crystal & symmetry & case & functional & emission width at 300 K (electron capture at charge +1) [eV] \\
\hline
BeCd$_3$Te$_4$ & P-43m, no. 215 & Cd$_{i}$ & r2SCAN+rVV10 with HSE06 band edges & 0.33 \\